Computed values

PBEsol ΔSCF on r2SCAN+rVV10 geometries run on distorted, bare (100) slab of cubic TaN, surface Ta atom (bonded to 5 N, and to C of the adsorbate; 0.6 Å below the adsorbate-free surface's top heavy atom) beside intact adsorbed AlMe2Cl, surface coverage 0.65 nm⁻² (remark: its lab check passed, but had no case like this; the thin slab distorts; the surface is metastable, as it has a lower form; the slab is probably too thin, so it may be 0.4 eV off; its calibration, in a metal, may not carry over) finished: E_B(Ta 4f7/2) (E_F = 0, calibrated to one experimental line) = 23.72 eV
r2SCAN ΔSCF on r2SCAN+rVV10 geometries run on uncovered (110) face of tantalum, surface Ta atom (bonded to H and 10 Ta, and to C and N of the adsorbate; 0.1 Å above the adsorbate-free surface's top heavy atom) beside reacted SiMe2(NMe2)2 (split into C4H12NSi (on Ta), C2H5N (on Ta) and H (on Ta)), surface coverage 0.81 nm⁻² (remark: its lab check passed, but had no case like this; other products may be lower) finished: E_B(Ta 4f7/2) (E_F = 0, calibrated to one experimental line) = 22.20 eV, Ta 4f7/2 chemical shift referenced to the substrate's own Ta 4f7/2 line = 0.63 eV, initial-state contribution to the substrate-referenced tantalum 4f7/2 binding-energy shift = 0.69 eV, Ta 4f7/2 final-state shift vs. the substrate line = -0.06 eV